formula	space group	case	functional	specific surface energy [J/m^2]
tetragonal SmPt₂Si₂	#129	(113) facet	r2SCAN meta-GGA	1.5